DFT results

Ti2WTa2C5 [R3m] was studied in DFT-r2SCAN, where its near-Fermi-level density of states (DOS, window half-width ≈ 0.4 eV) equals 0.295 states/eV per atom.